DFT results

Within rev-vdW-DF2, Si2H6 on Ir(111) in the presence of preadsorbed acac (1.9 ligands/nm²) (1.61 nm² cell, acac: acetylacetonate) (remark: this method missed its lab check on clean surfaces; an adsorbed state may be short-lived; only a state on top of the layer, and a chemisorbed one may have been missed; it may split as it lands) is found to have an adsorption energy (negative if bound) of -0.25 eV.
WOCl4/H(1 ML, fcc)/Ru(0001) (coverage 0.99 per nm², intact) was studied in rev-vdW-DF2 (remark: not checked against measurements), where its adsorption energy (negative if bound) equals -0.60 eV.
AlMe3 adsorbed on amorphous SiO2 with 2.1 OSiMe3 and 2.1 OH per nm² (coverage 0.69 per nm², intact) was studied in rev-vdW-DF2//r²SCAN+rVV10 (remark: not checked against measurements; distant slab atoms move, so it may depend on the cell's size; one small patch, and a learned potential made the glass; counts from the monomer, though the vapour can be largely dimers; the surface is metastable, as it has a lower form), where its adsorption energy (negative if bound) equals -0.93 eV.
W(NtBu)2(NMe2)2 adsorbed on bare W(110) (coverage 0.67 per nm², intact) was studied in rev-vdW-DF2 (remark: the same calculation in r2SCAN+rVV10 missed its lab check; partly dissociated, with a bond stretched by over 18%; at best metastable, as a reacted form is lower in r2SCAN+rVV10), where its adsorption energy (negative if bound) equals -4.46 eV.
Within vdW-DF2, HfCl4/NiAl(110), clean surface (coverage 1.08 per nm², intact) (remark: the same calculation in r2SCAN+rVV10 missed its lab check) is found to have an adsorption energy (negative if bound) of -0.61 eV.
Within rev-vdW-DF2//r²SCAN+rVV10, InMe3 adsorbed on Si(100)-(2×1), with one NH2 and one H on each dimer, and every NH2 on the same side of the row (coverage 0.85 per nm², intact) (remark: not checked against measurements) is found to have an adsorption energy (negative if bound) of -0.82 eV.
SiH3Cl adsorbed on Ru/Si-terminated CsCl-type RuSi(110) was studied in r²SCAN+rVV10//rev-vdW-DF2 (remark: the same calculation in rev-vdW-DF2 missed its lab check; some starts fell apart, so it may be short-lived), where its adsorption energy (negative if bound) equals -1.90 eV and its formation energy (against SiH4(g), HCl(g) and H2(g)) equals -2.69 eV.
Hf(NMe2)4 adsorbed on bare Si0.5Ge0.5(100), with buckled dimers (p(2×2)) (coverage 0.82 per nm², intact) was studied in HSE06-D3//r²SCAN+rVV10 (remark: the same calculation in r2SCAN+rVV10 missed its lab check; one random arrangement of the alloy; a bond of the surface opens), where its adsorption energy (negative if bound) equals -4.20 eV.
trisilylamine adsorbed on AlN(0001), with NH2 on three in four of the top Al atoms and NH3 on the rest (coverage 1.00 per nm², intact) was studied in ωB97M-V//r²SCAN+rVV10 (remark: not checked against measurements; the slab has an unscreened polarization field), where its adsorption energy (negative if bound) equals -0.59 eV.
adsorbed AlBrCl2 on Al-terminated Al3Ti(110) was studied in optB88-vdW//rev-vdW-DF2 (remark: the same calculation in rev-vdW-DF2 missed its lab check), where its adsorption energy (negative if bound) equals -2.10 eV and its formation energy (against Al(s), HBr(g), HCl(g) and H2(g)) equals -5.37 eV.
surface-bound CO on PtSi (011) in the b < a < c axis setting, Si-terminated was studied in r²SCAN+rVV10//rev-vdW-DF2 (remark: the same calculation in rev-vdW-DF2 missed its lab check), where its adsorption energy (negative if bound) equals -0.78 eV and its formation energy (against CH4(g), H2O(g) and H2(g)) equals 2.29 eV.
Within rev-vdW-DF2//r²SCAN+rVV10, COS on the bare p(2×2)-reconstructed Ge(100) surface with buckled dimers (coverage 0.78 per nm², intact) (remark: the same calculation in r2SCAN+rVV10 missed its lab check) is found to have an adsorption energy (negative if bound) of -0.84 eV.
Within r²SCAN+rVV10, CH4 adsorbed on hydroxylated monoclinic HfO2(001), with 7.6 bridging OH per nm² (coverage 0.95 per nm², intact) (remark: not checked against measurements) is found to have an adsorption energy (negative if bound) of -0.24 eV.
Within rev-vdW-DF2, SiCl3CH3 adsorbed on the Si-terminated C54 TiSi2(111) surface (remark: this method missed its lab check) is found to have an adsorption energy (negative if bound) of -0.39 eV and a formation energy (against CH4(g), SiH4(g), HCl(g) and H2(g)) of -2.77 eV.
Within HSE06-D3//r²SCAN+rVV10, SiH4(ads) on surface-fluorinated monoclinic-phase ZrO2(-111) with 18.0 F per 100 Å² (coverage 0.75 per nm², intact) (remark: not checked against measurements; the surface is metastable, as it has a lower form) is found to have an adsorption energy (negative if bound) of -0.38 eV.
Within RPA+rSE@PBEsol//r²SCAN+rVV10, AlMe2Cl adsorbed on a free monolayer of MoS2 (coverage 0.72 per nm², intact) (remark: not checked against measurements; counts from the monomer, though the vapour can be largely dimers) is found to have an adsorption energy (negative if bound) of -0.59 eV.